At the r²SCAN level, an O atom (bonded to 2 In and 2 Zn; 2.97 Å from the defect) at an O vacancy holding one H (charge -1; as H on metal; the missing O was bonded to 3 In and 1 Ga; nearest metals In at 2.0 Å, Ga at 2.1 Å, In at 2.2 Å, In at 2.2 Å and Zn at 3.3 Å) in amorphous In-Ga-Zn oxide (In:Ga:Zn = 3:1:2) (remark: such values missed their lab check; a learned potential made the glass; it may ionize in a larger cell; metals trap two of the electrons, and in HSE06 such forms are almost never as stable as charge +1) shows a NQCC C_Q for ¹⁷O of 2.40 MHz and a quadrupolar asymmetry parameter η_Q of 0.73.

At the DD-PBE0 on HSE06 geometries level, vanadium (V, which isn't a vacancy) on La's site in hexagonal La2O3 (space group P-3m1) (charge 0, spin 1, about C3v symmetry, nucleus: O with 1 V at 1.97 Å and 3 La at 2.36 Å, 1.97 Å from the atom with the most spin) shows an isotropic hyperfine parameter a for ¹⁷O of 0.85 MHz, an anisotropic ¹⁷O hyperfine coupling constant b (A∥ = a + 2b) of 2.75 MHz, a ¹⁷O quadrupole coupling constant of -2.45 MHz and a net spin within the atom's Voronoi cell of 0.052 electrons.

At the HSE06 ΔSCF on r2SCAN+rVV10 geometries level, a surface Cu atom (bonded to O, and to C of the adsorbate; 0.7 Å below the adsorbate-free surface's top heavy atom) beside reacted SiMe3Cl (split into C3H9Si (on Cu and O) and Cl (on Cu)) on pristine Cu2O(111) (θ = 0.81 nm⁻²) (remark: its lab check passed, but had no case like this; another termination may be more stable; the surface is metastable, as it has a lower form; includes a rearrangement of the slab; its calibration, in a metal, may not carry over; other products may be lower; less sure for a transition metal in a compound) shows a binding energy E_b of the copper 2p3/2 level with respect to the vacuum level of the surface without adsorbates (calibrated to one measured line) of 937.93 eV.

At the r2SCAN molecular dynamics level, the recoil ejection of HfF from the surface of a-HfO2 with 6.7 OH per nm², modified by swapping OH for F at 1.7 per nm² (centre-of-mass kick of 17.91 eV on HfF along the outward normal, anchored by 5 Hf-O bonds, Hf 3.22 Å under the highest atom, 1.19 nm² cell, 0 K, one trajectory, fragment defined as the kicked atoms plus attached ligands, excluding any that came off) (remark: may be off, as the trajectory didn't conserve energy well; a learned potential made the glass) shows a highest inward force on the departing fragment of 6.99 eV/Å and a rise of the departing fragment at the maximum attractive force of 1.10 angstrom.

According to HSE06 on r2SCAN geometries, an O atom (bonded to 2 In and 1 Ga; to 3 In and 1 Ga without the defect; 2.78 Å from the defect) at an O vacancy with one H 2.5 Å away (charge -1; as H on metal; the missing O was bonded to 3 In and 1 Zn; the metals nearest to the vacant site are In at 1.6 Å, In at 1.8 Å, Zn at 2.7 Å, In at 2.7 Å and In at 3.3 Å) in amorphous In-Ga-Zn-O (In:Ga:Zn = 5:1:3) (remark: such values missed their lab check; a learned potential made the glass; metals trap two of the electrons, and in HSE06 such forms are almost never as stable as charge +1) has a NQCC C_Q for ¹⁷O of 5.19 MHz.

According to rev-vdW-DF2, the reaction NiCp(NO)* → Ni(cyclo[CCHCHCHCH])(NO)* + H* on Al/Ni-terminated NiAl(110) precovered with 12.8 Al per nm² (A = 0.94 nm²) (remark: this method missed its lab check on clean surfaces' barriers; the surface itself rearranges; the barrier may be too low, as DFT didn't follow the whole path; it binds differently on the clean surface) has a TS energy shift, covered minus clean surface, gas-referenced of -1.11 eV.

At the r²SCAN level, a Cr_B center in cubic BAs (space group F-43m) (spin magnetic moments of 2 and 3 μB in charge states +1 and 0, respectively) (remark: may be a broken-symmetry spin state) shows a total mass-weighted distortion ΔQ (+1/0) of 2.56 amu^½ Å and a largest atomic displacement between the +1 and 0 charge states of 0.19 angstrom.

According to HSE06, an O interstitial near the Al2O3/GaN(0001) interface (2.9 Å into a-Al2O3 from interface 2, N-face GaN(000-1)/a-Al2O3, bonded to 2 Al + 1 O for q = 0, to 4 Al for q = -2) (remark: one site in one model; its depth differs with its charge; this method missed its lab check) has a Fermi level position above the GaN VBM where the stable charge state changes between 0 and -2 of 1.02 eV, an E_CBM(GaN) − ε(0/-2) of 2.19 eV, a defect level (0/-2) above E_V of a-Al2O3 of 2.15 eV and a depth of the (0/-2) defect level below the conduction band edge of amorphous Al2O3 of 3.29 eV.

At the r2SCAN+rVV10 level, the etch step SF6(g) → F (on 1 Ti) + SF5 (on 1 O) (SF6 breaking its S-F bond) on adsorbate-free rutile-type TiO2(110) (cell area 1.15 nm²) (remark: sensitive to the slab's thickness) shows a ΔZPE of adsorption before reaction of 0.02 eV and a zero-point contribution to the reaction energy, referenced to the separated reactants and taken to the product of 0.01 eV.

According to r²SCAN, a Ga atom (bonded to 4 O; 3.05 Å from the defect) at interstitial H (charge -1; as a hydroxyl; nearest metals Zn at 2.3 Å, Ga at 2.3 Å, Ga at 2.4 Å, Ga at 2.7 Å and Ga at 3.0 Å) in amorphous Ga-Zn oxide (Ga:Zn = 5:1) (remark: such values missed their lab check; a learned potential made the glass; metals trap two of the electrons; includes a lasting rearrangement of the glass) has a ⁷¹Ga quadrupole coupling C_Q (eQV_zz/h) of -17.9 MHz and a quadrupolar asymmetry parameter η_Q of 0.84.

At the rev-vdW-DF2 level, the band of the bend of CH bonded to two C and Ru (the 3rd highest in wavenumber of 7 such; 2 modes per cell) at the reacting site after the step RuCp2 → Ru(C5H5)* + C5H5* on Ru(0001), with a quarter layer of O in hcp hollows (2×2) (simulation cell of 1.0 nm²) (remark: such values missed their lab check in r2SCAN+rVV10; another conformer than in r2SCAN+rVV10; the product may have lower forms) shows an intensity-weighted harmonic frequency ΣI_iω_i/ΣI_i of 1219 cm-1.

According to RPBE//rev-vdW-DF2, the reaction Ru(tmm)(CO)3* → Ru(CH2C(CH)CH2)(CO)3* + H* on Al/Ru-terminated RuAl(110) (tmm: trimethylenemethane) (remark: this method puts whole depositions too far uphill; a pose with a barely broken bond is lower; a ligand is bound by another atom than usual) has a reaction energy E_rxn, non-interacting separate adsorbates of -0.95 eV.

According to RPBE//r2SCAN+rVV10, the reaction GeH3* + H* → GeH2* + H2(g) (elimination from an adsorbed fragment; the group's H leaves with the other site's H) at neighbouring atoms of two dimers in one row (Ge-GeH3 and Ge-H) on H/Si(001)-(2×1), H-covered everywhere but the reaction site (surface supercell of 2.36 nm²) (remark: not checked against measurements) has an E_rev‡, largest minimum-to-saddle rise of 1.37 eV.

At the r²SCAN level, interstitial Au in Ti2CN (space group I41/amd) (an ordered alloy) (remark: not checked against measurements; it pushes an atom of C off its site) shows an Au defect formation energy (reference: elemental bulk Au) of 10.48 eV.

At the rev-vdW-DF2//r2SCAN+rVV10 level, the etch step (*N)3Si(NH2) + HF(g) + HF(g) → (*N)3SiF + HF(g) + NH3(g) (HF replacing NH2, with a second HF as the proton's relay) on β-Si3N4(10-10) surface with 4.5 NH2 groups and 4.5 NH groups per nm² (in-plane cell area of 1.32 nm²) (remark: r2SCAN+rVV10 missed its lab check on barriers; a higher saddle may lie on the way; the saddle covers only a later part of the step; the saddle covers only part of the step) shows an activation energy E_a with respect to the adsorbed reactant state of 1.03 eV, a TS energy relative to isolated reactants of -0.89 eV and an E(TS) − E(adsorbed products) of 0.91 eV.

At the RPBE on rescaled r2SCAN geometries level, one H atom captured by the Ta monovacancy in TaSi2 (space group P6222) (H neighboring 2 Si and 1 Ta, vacancy creation included, reference states: H2(g) for added H, elemental tantalum for removed Ta) (remark: not checked against measurements) shows a heat of solution without zero-point correction of 3.56 eV and a heat of solution with the ZPE correction calculated in r2SCAN of 3.61 eV.